Computed values

Zr3InS [Cmcm]; r²SCAN (remark: metallic, and in good metals electrons carry most of the heat); K/G 2.34; longitudinal wave velocity 5.32 km/s; v_t 2.78 km/s; mean sound speed 3.11 km/s; Debye temp. 335 K; glass limit of κ_lat 0.79 W m⁻¹ K⁻¹
C4H8CuF2N2O2 [P2_1/c, monoclinic]; r²SCAN+rVV10; K/G 1.73; longitudinal wave velocity 3.85 km/s; v_t 2.20 km/s; mean sound speed 2.44 km/s; Debye temp. 350 K; glass limit of κ_lat 1.1 W m⁻¹ K⁻¹